Compound & Space group & Method & Result \\
\hline
Hf$_{2}$NiGa & P4/mmm & r2SCAN meta-GGA & resistivity ρ at 300 K 64 μΩ-cm \\
YNiAs & P-6m2 & BEEF-vdW & V/N 19 Å3/atom \\